Formula & System & Theory & Remark & Result \\
\hline
amorphous indium gallium zinc oxide with an atomic ratio of In:Ga:Zn = 4:1:1 & In atom (bonded to 5 O; 3.27 Å from the defect) at interstitial H (charge +1; as a hydroxyl; nearest metals Zn at 2.5 Å, In at 2.6 Å, Ga at 2.6 Å, In at 2.7 Å and In at 3.0 Å) & HSE06 on r²SCAN geometries & such values missed their lab check, which had only other elements; a learned potential made the glass & quadrupole coupling constant C_Q of ¹¹⁵In 326 MHz \\
third intermediate in the aqueous cleavage of the Si-O bond of Si(OSiH3)F2-OSiH3 (a cluster model of SiO2) by HO2⁻ (keeping its O-O bond) & 3 further explicit waters, etchant at 1 mol/L, associative path; at this point: adduct & ωB97M-V/SMD//B3LYP-D4 & - & Wiberg bond index of the Si–O bond to the leaving group 0.31; central Si atomic charge (IAO) 1.89 e; intrinsic atomic orbital (IAO) charge of the departing oxygen -0.84 e \\
clean copper (111) surface & reaction TaCl5 → TaCl4* + Cl* at a full inhibitor layer of aniline (bound by aniline → C6H6N* + ½ H2; 5.4 per nm²), less one molecule per cell,, 1.48 nm² cell & rev-vdW-DF2//r²SCAN+rVV10 & not checked against measurements; from a constrained structure, not a true saddle; the top may be a constrained point on the way into the layer & E$_{TS}$ − E(separated reactants) 1.84 eV; activation energy from the adsorbed state 2.27 eV; inhibitor-induced shift in transition-state energy (inhibited minus uninhibited surface, each at its best site) 2.59 eV \\
gaseous W(CO)2(PH3)⁺ & doublet, cation of: dicarbonyl(phosphine)tungsten & ωB97X-D3(BJ) & a ground state's spin is unsure & distance from central W to ligand C 1.944 Å; tungsten–phosphorus distance 2.383 Å; angle between two W–C bonds 80 degrees; minimum C-W-P angle 87 degrees; max. bond angle C-W-P 91 degrees \\
α-quartz SiO$_{2}$ & Ga–N complex ($\mathrm{Ga_{Si}}$–$\mathrm{N_{O}}$), charge 0, spin 1, about C1 symmetry, nucleus: Ga with 3 O at 1.76 to 1.77 Å and 1 N at 2.00 Å, part of the defect, 2.0 Å from the atom with the most spin & HSE & the isotropic part lacks core polarization & ⁶⁹Ga principal hyperfine coupling constant (smallest in magnitude) -43.3 MHz; intermediate-magnitude principal value of the ⁶⁹Ga hyperfine tensor -46.1 MHz; principal value of A(⁶⁹Ga) with the greatest magnitude -47.2 MHz \\
O vacancy occupied by a single H atom in a-InGaZnO$_{4}$ & charge -1, with H bonded to Zn at 1.66 Å, Zn at 1.75 Å, and 2.69 Å from the nearest O & r²SCAN & a learned potential made the glass; this method's wavenumbers just missed their lab check & largest harmonic wavenumber of the hydrogen vibrations 1469 cm-1; Bader charge of H -0.45 e \\
gaseous pentamethoxotantalum (Ta(OMe)5) & C atom (bonded to 3 H and O; one of 5 alike), isolated molecule & RPBE ΔSCF on r²SCAN+rVV10 geometries & its lab check passed, but lacked some of these elements & E$_{B}$(C 1s) (E$_{vac}$ = 0, calibrated to one experimental line) 291.69 eV; shift in C 1s core ionisation energy relative to carbon attached to 4 H in CH$_{4}$ gas 0.85 eV \\
F-terminated Si(100)-(2×1) (one F per dimer atom) & etch step (*Si)2(*SiF)SiF + H2O(g) → (*Si)2SiF(OH) + *SiHF (H2O breaking the Si-Si dimer bond), 1.18 nm² cell & transition-state theory on RPBE//r²SCAN+rVV10 & r2SCAN+rVV10 missed its lab check on barriers & log10 of the elementary-step rate per free surface site in s⁻¹ from the gas at p = 1 Torr and T = 25 °C -17.5; log10 of the elementary-step rate per free surface site in s⁻¹ from the gas at p = 1 Torr and T = 250 °C -9.0; log10 of the elementary-step rate per free surface site in s⁻¹ from the gas at p = 1 Torr and T = 600 °C -4.4 \\
the reaction Co(cyclo[CCHCHCHCH])(Cp)* → Co(Cp)* + cyclo[CCHCHCHCH]* on Co/Si-terminated CoSi(100) & - & optB88-vdW//rev-vdW-DF2 & this method puts whole depositions too far uphill & reaction energy relative to isolated adsorbed species, without coadsorbate interactions -0.43 eV \\
acid hydrolysis of the Si–O bond in the SiO$_{2}$ cluster model SiF$_{3}$-OSi(OSiH$_{3}$)$_{3}$ by aqueous H$_{3}$O⁺ & 3 further explicit waters, etchant at 1 mol/L, associative path & B3LYP-D4/C-PCM & this method missed its lab check; probably too high, as the hydronium must stay beside the bond & ΔG(lower → upper point) at T = 25 °C using the barrier-determining pair from ωB97M-V 63.4 kJ mol⁻¹ \\
V_O in amorphous In-Ga-Zn-O (In:Ga:Zn = 3:1:2 at. ratio) & mean over samples, Fermi level at the conduction band minimum, against ½O2 & HSE06 (relaxed in HSE06) & a learned potential made the glass; not checked against measurements & E$_{form}$ (q = +2, most stable site) 1.56 eV; E$_{form}$ (q = 0, most stable site) 2.34 eV \\
single gas-phase pair of neutral Ge and Cs atoms & lowest electronic state found, spin-unrestricted & scalar-relativistic MP2 & unlike r2SCAN's & number of unpaired electrons (n$_{α}$ − n$_{β}$) at r = 2.4 Å 3 \\